Calculated properties

We ran r²SCAN on interstitial H atom in the vicinity of the a-Al2O3/a-SiO2 interface (d = 1.5 Å from interface 1 into a-Al2O3, bonding: 1 O (q = +1), 2 Al (q = -1)) (remark: one site in one model; shallow levels aren't counted; its depth differs with its charge) and found that its stable charge state at the a-Al2O3 VBM is 1 e and its stable charge state at the CBM of amorphous Al2O3 is -1 e.